GaN in P6₃mc, no. 186, cleavage along a (101̄0) plane doped with Al at Ga sites, wurtzite structure, 1.51 Al per nm² or 1 per 4 primitive cells of the plane, neutral cell, cut between atomic planes 1.84 Å apart, with Ga and N outermost on both sides by PBEsol on rescaled r2SCAN geometries (remark: not checked against measurements) => rigid ΔW_sep per Al atom (doped minus pure crystal) 0.41 eV, critical stress σc for rigid cleavage, estimated at the r²SCAN peak-stress opening 36.5 GPa, peak traction change Δσ_max/σ_max,0 relative to the pure crystal (estimated at the r²SCAN peak opening) 1.1 %